| crystal | space group | system | theory | remark | result | expt. |
|---|---|---|---|---|---|---|
| cubic calcium hexafluoroplumbate | Fm3̄m | 8 GPa | BLYP | - | volume 18.8 Å³/atom | - |
| LaAlH6 | Fm-3m | - | GW (G₀W₀@HSE06) | - | calculated band gap 4.42 eV | - |
| monoclinic AlSiS₃ | C2/m | - | HSE06+D3(BJ) | - | volume 19.3 Å³/atom | - |
| w-boron arsenide | - | - | PET-OMat-S (machine-learned potential) | - | energy relative to the zinc blende structure 8.63 meV/atom | - |
| gamma-H₄NBr | - | +1.5% axial strain along [100] at fixed cross-section | rVV10 | without LO-TO splitting | highest zone-center phonon 3137 cm-1 | unstrained H4NBr (phase II, disordered cubic (CsCl type), P-43m): highest zone-centre phonon 3135 cm⁻¹ (single crystal, 300 K, F2 N-H stretch (nu3), highest Raman-active fundamental, Raman scattering) |
| Li2BeSnS4 | I-4 | - | rMGGAC | - | hole mass (harmonic mean over directions) 0.736 m_e | - |
| monoclinic GaAl₄NPAs₃ | Cm | - | DFT-r2SCAN | - | formation energy -0.60 eV/atom | - |
| Sn3Ge4C | P3m1 | at 3 GPa | DFT-r2SCAN | without LO-TO splitting | highest zone-center phonon 593 cm-1 | - |
| tetragonal PbTe₂ | I4/mcm | - | optB86b-vdW | - | calculated band gap 0.00 eV | - |
| orthorhombic Pb₃SrS₄ | Cmmm | - | mBJ | doubtful | hole mass (harmonic mean over directions) 0.200 m_e | - |
| trigonal AlScYN₃ | P3m1 | -2% [0001] uniaxial strain | DFT-PBEsol | - | energy relative to the unstrained cell 5.564 meV/atom; uniaxial stress, positive in tension -7.731 GPa | - |
| orthorhombic NiPtRu₂ | Cmmm | - | HSE03 | - | density of states within about 0.2 eV of the Fermi level 0.963 states/eV per atom; mean Fermi velocity 5.132 10⁵ m/s; shear modulus (Hill average) 150.3 GPa; Young's modulus (Hill average) 386.0 GPa; Poisson's ratio (Hill average) 0.284; longitudinal speed of sound in a polycrystal 5.889 km/s | - |
| tetragonal ZnMgO₂ | P4̄m2 | - | DFT-r2SCAN | - | energy of mixing from ZnO and MgO in the F-43m structure -11.73 meV/atom | - |
| monoclinic La₄NAsSb₂ | P2/m | - | DFT-HSE06 | - | lowest optical phonon at the zone centre (negative if imaginary) -164.8 cm⁻¹ | - |
| tetragonal RhSrGeSi₂ | I4mm | - | LDA+SOC | - | calculated band gap 0.00 eV | - |
| tetragonal IrTi₅ | P4/mmm | - | PET-OMAD-S (machine-learned potential) | - | elastic constant C44 68.62 GPa; Poisson's ratio (Hill average) 0.339; longitudinal speed of sound in a polycrystal 4.906 km/s; transverse speed of sound in a polycrystal 2.424 km/s; elastic Debye temperature 322.6 K | - |